MgMnV(PO₄)₂F₂ (P1̄, #2), (0 1 1̄)-oriented surface, terminated by O over F by DFT-r2SCAN → work function 7.36 eV
intermetallic YGa₂ (P6/mmm, #191), (101̄1)-oriented surface, terminated by Ga over Y by DFT-r2SCAN → work function 4.09 eV
PrCu₃Ru₄O₁₂ (praseodymium copper ruthenium oxide) (Im3̄, #204), (1 1 0)-oriented surface, terminated by half a layer of O over 2 O and O by DFT-r2SCAN → work function 6.00 eV
La3InB (Pm-3m), (100) surface, ending in La2B over LaIn by DFT-r2SCAN → work function 2.84 eV
Sr₂PtCuP₂ (strontium platinum copper phosphide) (P6̄m2, #187), (0001)-oriented surface, terminated by half a layer of Sr over PtP by DFT-r2SCAN → work function 1.97 eV
NiAs-type CrTe (P63/mmc), (0001) surface, ending in half a plane of Te over Cr by DFT-r2SCAN → work function 4.89 eV
AlB2-type MnB2 (P6/mmm), (10-11) surface, ending in B over Mn by DFT-r2SCAN → work function 4.80 eV; vs expt.: MnB2 (P6/mmm): work function = 4.14 eV (probably effective work function, thermionic emission)
La2PtCuSn4 (Amm2), (100) surface, ending in LaCuSn2 over LaPtSn2 by DFT-r2SCAN → work function 3.98 eV
CsNa₂Si₁₇ (cesium sodium silicide) (Fd3̄m, #227), (1 1 0)-oriented surface, terminated by Si over 3 Si by DFT-r2SCAN → work function 3.89 eV
La6Co13Sn (I4/mcm), (001) surface, ending in half a plane of Sn over 2 La by DFT-r2SCAN → work function 3.76 eV
L12 PdCu3 (Pm-3m), (110) surface, ending in 2 Cu over PdCu by DFT-r2SCAN → work function 4.59 eV
CaPdAgGe₂ (calcium palladium silver germanide) (I4̄m2, #119), (1 0 1)-oriented surface, terminated by Ca over Pd by DFT-r2SCAN → work function 2.56 eV
Y₂BiO₅ (yttrium bismuth oxide) (P2₁/c, #14), (1 0 2)-oriented surface, terminated by 4 O (out of 10 O) over YBi by DFT-r2SCAN → work function 5.85 eV
LiSmGe (lithium samarium germanide) (P6̄2m, #189), (101̄0)-oriented surface, terminated by LiSmGe over Li by DFT-r2SCAN → work function 2.70 eV
Hf₄C₃O (Cmmm, #65), (0 1 0)-oriented surface, terminated by Hf₂C₂ over Hf₂CO by DFT-r2SCAN → work function 3.21 eV
FeIr2 (Cmcm), (001) surface, ending in FeIr2 over FeIr2 by DFT-r2SCAN → work function 5.29 eV
ScNiSi (scandium nickel silicide) (Pnma, #62), (0 0 1)-oriented surface, terminated by Sc over Si by DFT-r2SCAN → work function 3.15 eV
intermetallic Y₄Ni₆Al₂₃ (C2/m, #12), (2 0 1̄)-oriented surface, terminated by Al over YNi by DFT-r2SCAN → work function 3.85 eV
Mg4CuGa (I422), (101) surface, ending in half a plane of Mg over Ga by DFT-r2SCAN → work function 3.94 eV
W2MnB2 (P4/mbm), (110) surface, ending in half a plane of B over W2B2 by DFT-r2SCAN → work function 4.89 eV
ordered SrAgSb₀.₅P₀.₅ (P6̄m2, #187), (0001)-oriented surface, terminated by half a layer of Sr over AgSb by r²SCAN+rVV10 → work function 1.72 eV
NdMnGeH (P4/nmm, #129), (0 0 1)-oriented surface, terminated by half a layer of H over Nd by DFT-r2SCAN → work function 3.39 eV
A15 Mo₃Ge (Pm3̄n, #223), (1 1 0)-oriented surface, terminated by half a layer of Ge over Mo by DFT-r2SCAN → work function 4.56 eV
CaCu5-type ThFe₅, (0001)-oriented surface, terminated by ThFe₂ over 3 Fe by DFT-r2SCAN → work function 3.91 eV